When tetragonal CdHgTe2 (P-4m2) is calculated with PBE+D3, the formation energy referenced to the F-43m phases of HgTe and CdTe is 4.286 meV/atom.